tetragonal Co3PdNi3 [#107], (100) surface plane, 5.0 Å film by r2SCAN meta-GGA => specific surface energy 2.16 J m⁻²
triclinic Cd6ZnSe3Te4 [#1], neutral Se-on-Te antisite defect (SeTe) (site 2 of 4), 28-atom cell, from the pure elements by MACE-MPA-0+D3(BJ) (machine-learned potential) => formation energy -0.49 eV
monoclinic In3GaAl2N6 [#5], (100) surface plane, 14.9 Å film by r2SCAN+D3(BJ) => electron affinity χ 4.21 eV
ScCu4Ga3O8 [P2/m], Si substituting for Ga (site 3 of 3), 1 in 6 by PET-OMat-S (machine-learned potential) => ΔE_sub -0.46 eV
monoclinic Sn4Ge4BSi15 [#8] by optB88-vdW => calculated E_gap (HOMO-LUMO) 0.000 eV
SrCa3Pt [Pm-3m], Ag substituting for Pt, 25% Ag by DFT (PBEsol) => N(E) within ~0.4 eV of E_F 0.724 states/eV per atom
monoclinic Mg5In2Ga [#12], neutral Ga vacancy defect (VGa), 32-atom cell, from the pure elements by r2SCAN meta-GGA (remark: doubtful) => formation energy 1.53 eV
hexagonal Sr3NBi [#194], (11-20) surface plane, 14.5 Å film by PBEsol+D3(BJ) => workfunction 1.40 eV
cubic Mg8SiGe3 [#221], neutral native Ge interstitial (Ge(i)), 24-atom cell, from the pure elements by DFT (PBEsol) (remark: doubtful) => formation energy 1.37 eV
monoclinic Ca2Zn3In [#8], Ga replacing In (GaIn), 1 in 4 by BEEF-vdW => N(E) within ~0.4 eV of E_F 0.490 states/eV per atom
rhombohedral Ca2Pt3Sn [#166] by optB88-vdW => N(E) within ~0.4 eV of E_F 0.447 states/eV per atom
tetragonal Y4Rh3Au [#123] by optB88-vdW => N(E) within ~0.4 eV of E_F 0.566 states/eV per atom